GaPdBa (P6̄m2, No. 187)
functional: DFT-PBEsol
ΔEf: -0.58 eV atom⁻¹

HfZrZnIn (I4/mmm), at 15 GPa
functional: DFT (r2SCAN)
minimum optical phonon frequency ω_min at the Γ point (imaginary modes negative): 75.50 1/cm

Cd₂Si₂PSbAs₂ (C2, No. 5)
functional: DFT (LDA)
remark: without LO-TO splitting
top zone-centre optical mode: 452 1/cm

TiBrCl₂ (P1, No. 1)
functional: r2SCAN+D3(BJ)
highest Gamma-point phonon wavenumber of the calculated cell: 359.8 1/cm
largest single-site spin moment (m_max): 0.852 μ_B

Ni₂Co₄ScLaC₂ (I4/mmm, No. 139)
functional: DFT (LDA)
ΔEf: -0.12 eV atom⁻¹

hafnium disulfide (P6₃mc, No. 186)
functional: optB88-vdW
minimum optical phonon frequency ω_min at the Γ point (imaginary modes negative): 33.81 1/cm

Sb₃Al₂AsN₂P₂ (Cm, No. 8)
functional: PET-OMAD-S (machine-learned potential)
remark: without LO-TO splitting
top zone-centre optical mode: 769 1/cm

Heusler Pd₂LiGe
functional: DFT-PBEsol
bulk elastic modulus: 142 GPa

Ge₅HfN₈ (R3̄m, No. 166)
functional: B3PW91
calculated band-gap energy: 2.60 eV

Cr₂Sr₂OTe₂F₂ (I4/mmm, No. 139), pressure: 12 GPa
functional: DFT (r2SCAN)
calculated band-gap energy: 0.00 eV

GaIn₃P₃As (Amm2, No. 38), +3% biaxial strain parallel to (001)
functional: DFT (LDA)
E(ε) − E(0): 12.57 meV atom⁻¹
mean in-plane stress (negative in compression): 2.696 GPa

rhombohedral CuScO₂, -3.6% strain applied along the [0001] axis
functional: DFT-PBEsol
remark: without LO-TO splitting
top zone-centre optical mode: 736 1/cm

RhNa₂O₂F (P3̄m1, No. 164)
functional: SOGGA11
remark: without LO-TO splitting
top zone-centre optical mode: 490 1/cm

α-arsenic telluride (C2/m, No. 12), -1.5% strain applied along the [001] axis
functional: DFT (LDA)
E(ε) − E(0): 0.912 meV atom⁻¹
uniaxial stress (tension positive): -0.652 GPa

SiGe3O8 (P-4), -1.2% biaxial strain in the (001) plane
functional: DFT-PBEsol
remark: without LO-TO splitting
top zone-centre optical mode: 1009 1/cm

C₂BiO₃ (C2/m, No. 12), -2.4% biaxial strain parallel to (100)
functional: r2SCAN+D3(BJ)
E(ε) − E(0): 7.390 meV atom⁻¹
mean in-plane stress (negative in compression): -3.688 GPa